Computed values

Q: What does M08-HX give for the point defect W_V in NiVO4 (space group Imma) (1 of 6 replaced)?
A: The net spin moment of the cell is 7 μB and the largest spin moment on one atom is 1.523 μB.

Task: estimate the HISS result for the (110) surface of Nb2FePd (space group P4/mmm) (d_slab = 4.0 Å).
Answer: work function 4.4 eV

Q: What does HSE06 hybrid DFT give for the (110) surface of WMo9 (space group P4/mmm) (8.9 Å film)?
A: The work function is 4.7 eV.

Task: estimate the PET-MAD-S 1.6 (machine-learned potential) result for the (010) surface of TlCNS (space group Pbcm) (d_slab = 13.3 Å).
Answer: surface energy 0.2 J/m²